compound  symmetry  method  remark  formation energy [eV per atom]
Au$_{6}$PdCoMn  Cm, monoclinic  hybrid DFT (HSE06)  doubtful: it includes the strain energy of another functional's geometry  -0.2
Bi$_{2}$MgO$_{6}$  Cmmm, orthorhombic  DFT-PBEsol  -  -1.3
NbFeBa$_{2}$O$_{6}$  Fm-3m, cubic  DFT-PBEsol  -  -2.6
CO$_{2}$  Cmce, orthorhombic  hybrid DFT (HSE06)  doubtful: it includes the strain energy of another functional's geometry  -1.3